Calculated properties

When rhombohedral AsB5PSb3 [R3m, rhombohedral] is calculated with hybrid DFT (HSE06), the lowest zone-centre optic mode frequency (negative when imaginary) is 74.00 cm⁻¹.
We ran DFT (PBEsol) on tetragonal Ba2SeTe [P4/mmm, tetragonal] and found that its lowest zone-centre optic mode frequency (negative when imaginary) is 44.71 cm⁻¹, its average electronic part of the relative permittivity is 5.962 and its long-wavelength refractive index n∞ averaged over polarisation directions is 2.442.